First-principles data

MnSb2O6 in No. 136 / r2SCAN+U / m_e*: 0.30 mₑ